At the hybrid DFT (HSE06) level, the V(B)–S(N) center in boron nitride (space group F4̄3m) (charge -1, spin 1/2, about C3v symmetry, nucleus: B with 3 N at 1.54 to 1.57 Å and 1 S at 1.84 Å, 1.84 Å from the atom with the most spin, mean of 3 alike) shows an e²qQ/h for ¹¹B of -0.34 MHz, an EFG asymmetry parameter η of 0.24, a spin-up minus spin-down electron count in the atom's Voronoi cell of 0.014 electrons and a local p-channel spin population (PAW-sphere projection) of 0.001 electrons.

At the r²SCAN on HSE06 geometries level, the Sc(Si)–B(C) center in 4H-silicon carbide (4H polytype, charge -1, spin 1/2, on the hexagonal site of C and the quasi-cubic site of Si, about Cs symmetry, nucleus: B with 3 Si at 1.90 to 1.91 Å and 1 Sc at 2.15 Å, part of the defect and with the most spin) shows an e²qQ/h for ¹¹B of 1.98 MHz and a spin-up minus spin-down electron count in the atom's Voronoi cell of 0.547 electrons.